{"compound": "monoclinic Ga2O3", "system": "aluminum–lithium complex (Al_Ga–Li_Ga), charge 0, spin 1, on the Ga site with 4 O at a mean 1.84 Å and the Ga site with 6 O at a mean 2.00 Å, about C1 symmetry, nucleus: Al with 6 O at 1.88 to 1.99 Å, part of the defect, 3.65 Å from the atom with the most spin", "method": "r2SCAN on HSE06 geometries", "²⁷Al nuclear quadrupole coupling constant (NQCC) [MHz]": 2.56, "Voronoi atomic spin population ρ [electrons]": -0.007}
{"compound": "polar orthorhombic (Pca21) Hf0.5Zr0.5O2", "system": "(101) film at 0% biaxial strain, one quasi-random Hf16Zr16O64 cell", "method": "DFT (LDA)", "remark": "not checked against measurements", "calculated band gap E_g [eV]": 4.06}
{"compound": "OH adsorbed on Si(111), with one F on each top Si atom", "system": "coverage 0.87 per nm², intact", "method": "r2SCAN+rVV10", "remark": "not checked against measurements; an idealized termination; a bond of the surface opens", "adsorption energy, negative when adsorption is favourable [eV]": -2.58}
{"compound": "elementary step CH3NC(CH2)NCH2* → CH3NC(CH2)N* + CH2* over Al/Cu-terminated CuAl2(101) (θ phase)", "method": "RPBE//rev-vdW-DF2", "forward activation barrier from the adsorbed reactant [eV]": 1.24}